DFT results

| Compound | Case | Theory | Remark | Result |
|---|---|---|---|---|
| amorphous In-Ga-Zn-O (In:Ga:Zn = 1:3:2) | In atom (bonded to 5 O; 2.56 Å from the defect) at interstitial H (charge +1; as a hydroxyl; nearest metals Ga at 2.5 Å, In at 2.6 Å, Zn at 2.7 Å, Ga at 2.9 Å and Ga at 3.3 Å) | HSE06 on r2SCAN geometries | such values missed their lab check, which had only other elements; a learned potential made the glass | ¹¹⁵In quadrupolar coupling constant C_Q -135 MHz |
| indium gallium oxide (amorphous, 1 In per 1 Ga) | In atom (bonded to 6 O; 3.74 Å from the defect) at an O vacancy holding two H (charge 0; as two H on metals; the missing O was bonded to 1 In and 2 Ga; nearest metals Ga at 1.9 Å, Ga at 2.0 Å, In at 2.2 Å, In at 3.2 Å and Ga at 3.2 Å) | r2SCAN | such values missed their lab check, which had only other elements; a learned potential made the glass | ¹¹⁵In quadrupolar coupling constant C_Q -165 MHz; quadrupolar asymmetry 0.88 |
| indium gallium oxide (amorphous, 1 In per 2 Ga) | In atom (with a share of the trapped electrons; neighbours O at 2.11, 2.14, 2.14 and 2.60 Å; nearest metal In at 2.75 Å; 3.91 Å from the defect) at an O vacancy holding one H (charge -1; as H on metal; the missing O was bonded to 4 Ga; nearest metals Ga at 1.7 Å, Ga at 2.0 Å, Ga at 2.2 Å, Ga at 2.2 Å and Ga at 3.3 Å) | HSE06 on r2SCAN geometries | such values missed their lab check, which had only other elements; a learned potential made the glass; it may ionize in a larger cell; metals trap two of the electrons, and in HSE06 such forms are almost never as stable as charge +1 | ¹¹⁵In quadrupolar coupling constant C_Q -231 MHz; quadrupolar asymmetry 0.67 |
| amorphous In-Ga-Zn-O (In:Ga:Zn = 2:1:2) | In atom (bonded to 6 O at 2.07 to 2.49 Å), quenched sample no. 3, free of defects | r2SCAN | such values missed their lab check, which had only other elements; a learned potential made the glass | ¹¹⁵In quadrupolar coupling constant C_Q -259 MHz; quadrupolar asymmetry 0.18 |
| amorphous In-Ga-Zn-O (In:Ga:Zn = 4:1:1) | In atom (bonded to 5 O; to 6 O without the defect; 2.56 Å from the defect) at interstitial H (charge +1; as a hydroxyl; nearest metals Ga at 2.4 Å, In at 2.6 Å, In at 2.6 Å, In at 2.9 Å and Ga at 3.2 Å) | LAK on r2SCAN geometries | such values missed their lab check, which had only other elements; a learned potential made the glass | ¹¹⁵In quadrupolar coupling constant C_Q -130 MHz |
| amorphous InGaZnO4 (cooled at 270 K/ps) | In atom (bonded to 6 O at 2.12 to 2.38 Å), defect-free, quenched sample 6 | HSE06 on r2SCAN geometries | such values missed their lab check, which had only other elements; a learned potential made the glass | ¹¹⁵In quadrupolar coupling constant C_Q -233 MHz |
| indium zinc oxide (amorphous, 5 In per 1 Zn) | In atom (bonded to 6 O at 2.03 to 2.46 Å), quenched sample no. 2, free of defects | HSE06 on r2SCAN geometries | such values missed their lab check, which had only other elements; a learned potential made the glass | ¹¹⁵In quadrupolar coupling constant C_Q -360 MHz |
| indium zinc oxide (amorphous, 1 In per 2 Zn) | In atom (bonded to 5 O; 3.98 Å from the defect) at an O vacancy holding one H (charge +1; as H on metal; the missing O was bonded to 1 In and 3 Zn; nearest metals Zn at 1.6 Å, Zn at 2.3 Å, In at 2.3 Å, Zn at 2.9 Å and Zn at 3.6 Å) | r2SCAN | such values missed their lab check, which had only other elements; a learned potential made the glass; includes a lasting rearrangement of the glass | ¹¹⁵In quadrupolar coupling constant C_Q 202 MHz; quadrupolar asymmetry 0.38 |
| amorphous In-Ga-Zn-O (In:Ga:Zn = 5:1:3) | In atom (bonded to 6 O; to 5 O without the defect; 3.45 Å from the defect) at interstitial H (charge -1; as H on metal; nearest metals In at 1.9 Å, In at 2.1 Å, Ga at 2.2 Å, Zn at 3.0 Å and Zn at 3.1 Å) | HSE06 on r2SCAN geometries | such values missed their lab check, which had only other elements; a learned potential made the glass; usually not the lowest form at this charge | ¹¹⁵In quadrupolar coupling constant C_Q 373 MHz |
| amorphous In-Ga-Zn oxide (In:Ga:Zn = 10:1:1) | In atom (bonded to 5 O; 3.81 Å from the defect) at an O vacancy holding one H (charge +1; as H on metal; the missing O was bonded to 3 In; nearest metals In at 2.1 Å, In at 2.2 Å, In at 2.3 Å, In at 3.5 Å and In at 3.8 Å) | r2SCAN | such values missed their lab check, which had only other elements; a learned potential made the glass | ¹¹⁵In quadrupolar coupling constant C_Q 209 MHz; quadrupolar asymmetry 0.85 |
| glassy In2O3 | In atom (bonded to 7 O; 3.51 Å from the defect) at an O vacancy holding two H (charge 0; as two H on metals; the missing O was bonded to 4 In; nearest metals In at 2.1 Å, In at 2.4 Å, In at 2.7 Å, In at 2.8 Å and In at 3.5 Å) | LAK on r2SCAN geometries | such values missed their lab check, which had only other elements; a learned potential made the glass; includes a lasting rearrangement of the glass | ¹¹⁵In quadrupolar coupling constant C_Q -52 MHz |
| amorphous In-Ga-Zn-O (In:Ga:Zn = 4:2:3) | In atom (bonded to 5 O at 2.08 to 2.20 Å), quenched sample no. 1, free of defects | LAK on r2SCAN geometries | such values missed their lab check, which had only other elements; a learned potential made the glass | ¹¹⁵In quadrupolar coupling constant C_Q 115 MHz |
| amorphous In-Ga-Zn-O (In:Ga:Zn = 2:2:1) | In atom (bonded to 5 O at 2.00 to 2.22 Å), quenched sample no. 1, free of defects | LAK on r2SCAN geometries | such values missed their lab check, which had only other elements; a learned potential made the glass | ¹¹⁵In quadrupolar coupling constant C_Q 225 MHz |
| amorphous In-Ga-Zn-O (In:Ga:Zn = 3:1:2) | In atom (bonded to 5 O; 3.22 Å from the defect) at an O vacancy (charge 0; the missing O was bonded to 2 In and 2 Zn; nearest metals Zn at 1.7 Å, In at 2.0 Å, Zn at 2.3 Å, In at 2.5 Å and In at 3.2 Å) | HSE06 on r2SCAN geometries | such values missed their lab check, which had only other elements; a learned potential made the glass; it may ionize in a larger cell | ¹¹⁵In quadrupolar coupling constant C_Q -325 MHz |
| amorphous In-Ga-Zn oxide (In:Ga:Zn = 1:1:4) | In atom (bonded to 6 O; 3.76 Å from the defect) at interstitial H (charge -1; as a hydroxyl; nearest metals In at 2.5 Å, Zn at 2.7 Å, Zn at 2.7 Å, Zn at 2.7 Å and Zn at 2.7 Å) | LAK on r2SCAN geometries | such values missed their lab check, which had only other elements; a learned potential made the glass; metals trap two of the electrons, and in HSE06 such forms are almost never as stable as charge +1; includes a lasting rearrangement of the glass | ¹¹⁵In quadrupolar coupling constant C_Q 105 MHz |
| amorphous In-Ga-Zn-O (In:Ga:Zn = 2:1:3) | In atom (bonded to 6 O; 3.94 Å from the defect) at interstitial H (charge -1; as H on metal; nearest metals Zn at 1.6 Å, Zn at 1.9 Å, Zn at 2.8 Å, Zn at 3.0 Å and In at 3.1 Å) | HSE06 on r2SCAN geometries | such values missed their lab check, which had only other elements; a learned potential made the glass; the structure isn't a minimum in HSE06; usually not the lowest form at this charge | ¹¹⁵In quadrupolar coupling constant C_Q 207 MHz |
| amorphous In-Ga-Zn-O (In:Ga:Zn = 2:1:1) | In atom (bonded to 5 O at 2.06 to 2.31 Å), quenched sample no. 1, free of defects | r2SCAN with semicore states | such values missed their lab check, which had only other elements; a learned potential made the glass | ¹¹⁵In quadrupolar coupling constant C_Q -175 MHz |
| indium zinc oxide (amorphous, 2 In per 1 Zn) | In atom (bonded to 5 O; to 6 O without the defect; 2.10 Å from the defect) at an O vacancy holding one H (charge -1; as H on metal; the missing O was bonded to 3 In; nearest metals In at 1.5 Å, In at 2.1 Å, In at 2.4 Å, Zn at 2.4 Å and In at 3.6 Å) | r2SCAN | such values missed their lab check, which had only other elements; a learned potential made the glass; it may ionize in a larger cell; metals trap two of the electrons, and in HSE06 such forms are almost never as stable as charge +1; includes a lasting rearrangement of the glass | ¹¹⁵In quadrupolar coupling constant C_Q -275 MHz; quadrupolar asymmetry 0.80 |
| amorphous In-Ga-Zn-O (In:Ga:Zn = 3:1:1) | In atom (bonded to 6 O at 2.11 to 2.33 Å), quenched sample no. 1, free of defects | HSE06 on r2SCAN geometries | such values missed their lab check, which had only other elements; a learned potential made the glass | ¹¹⁵In quadrupolar coupling constant C_Q -203 MHz |
| amorphous In-Ga-Zn oxide (In:Ga:Zn = 1:4:1) | In atom (bonded to 6 O; 3.38 Å from the defect) at interstitial H (charge -1; as H on metal; nearest metals Ga at 1.6 Å, Ga at 2.2 Å, Ga at 3.2 Å, Ga at 3.3 Å and In at 3.4 Å) | HSE06 on r2SCAN geometries | such values missed their lab check, which had only other elements; a learned potential made the glass; usually not the lowest form at this charge; includes a lasting rearrangement of the glass | ¹¹⁵In quadrupolar coupling constant C_Q -357 MHz |
| amorphous In-Ga-Zn oxide (In:Ga:Zn = 3:2:1) | In atom (bonded to 5 O at 2.07 to 2.18 Å) (the lower in coupling of 2 such), defect-free, quenched sample 1 | LAK on r2SCAN geometries | such values missed their lab check, which had only other elements; a learned potential made the glass | ¹¹⁵In quadrupolar coupling constant C_Q 177 MHz |
| amorphous In-Zn oxide (In:Zn = 1:1) | In atom (bonded to 6 O at 2.11 to 2.31 Å), defect-free, quenched sample 3 | LAK on r2SCAN geometries | such values missed their lab check, which had only other elements; a learned potential made the glass; the sign means little, as η is near 1 | ¹¹⁵In quadrupolar coupling constant C_Q 164 MHz |
| amorphous In-Ga-Zn-O (In:Ga:Zn = 2:3:1) | In atom (bonded to 5 O at 2.13 to 2.19 Å), quenched sample no. 2, free of defects | LAK on r2SCAN geometries | such values missed their lab check, which had only other elements; a learned potential made the glass | ¹¹⁵In quadrupolar coupling constant C_Q 194 MHz |
| indium gallium oxide (amorphous, 3 In per 1 Ga) | In atom (bonded to 5 O; to 6 O without the defect; 2.28 Å from the defect) at an O vacancy (charge 0; the missing O was bonded to 4 In; nearest metals In at 1.9 Å, In at 2.1 Å, In at 2.3 Å, In at 3.0 Å and Ga at 3.2 Å) | r2SCAN | such values missed their lab check, which had only other elements; a learned potential made the glass; it may ionize in a larger cell | ¹¹⁵In quadrupolar coupling constant C_Q 119 MHz; quadrupolar asymmetry 0.82 |